Simulation summary

formula  case  method  remark  initial-state Zn 1s core-level binding energy shift relative to the Zn average in the defect-free film [eV]  Zn 1s BE shift (initial state only, same atom, defective minus pristine) [eV]
amorphous gallium-zinc oxide (1:2 Ga:Zn)  Zn atom (bonded to 4 O; 3.62 Å from the defect) at an O vacancy (charge +2; the missing O was bonded to 4 Zn; nearest metals Zn at 1.9 Å, Zn at 2.1 Å, Zn at 2.4 Å, Zn at 3.0 Å and Zn at 3.3 Å)  r2SCAN  not checked against measurements; a learned potential made the glass; without the cell's charged background, about 0.2 eV higher per unit of positive charge; with the core hole its sign may differ  -0.17  -0.17